| Compound | System | Functional | Remark | Result |
|---|---|---|---|---|
| amorphous SiO2 (4.1 OH/nm²) | etch step (*O)3Si(OH) + H2O(g) + H2O(g) → (*O)2Si(OH)2 + *OH + H2O(g) (H2O breaking the Si-O back bond, with a second H2O as the proton's relay), initial Si site coordination: 4 O at 1.59/1.61/1.64/1.65 Å, A_cell = 1.45 nm² | r2SCAN+rVV10 | not checked against measurements; one patch of a glass that a learned potential made; one site of one small amorphous model; the surface is metastable, as it has a lower form | co-adsorption energy of both molecules before reaction (negative if bound) -1.36 eV; reaction energy (from the separated reactants to the separated products) -0.98 eV; reaction energy (from the separated reactants to the separated products, at the best site found) -1.27 eV; reaction energy (from the separated reactants to the adsorbed products, before desorption) -1.71 eV |
| CH3-terminated Si(111) (one CH3 per top-layer Si) | etch step (*Si)3Si(CH3) + HF(g) + H2O(g) → (*Si)2SiF(CH3) + *SiH + H2O(g) (HF breaking the Si-Si back bond, with H2O as the proton's relay), in-plane cell area of 1.15 nm² | RPBE//r2SCAN+rVV10 | not checked against measurements | co-adsorption energy of both molecules before reaction (negative if bound) -0.28 eV; reaction energy (from the separated reactants to the separated products) 0.78 eV; reaction energy (from the separated reactants to the adsorbed products, before desorption) 0.82 eV; desorption energy of the gaseous product -0.04 eV |